Task: estimate the HSE06 result for PaVF6 in Fm-3m.
Answer: E_g (HSE06) 3.36 eV

Task: estimate the r2SCAN+rVV10 result for RhTeBr in C2/m.
Answer: mass density 6.86 g/cc and energy of cohesion 3.81 eV/atom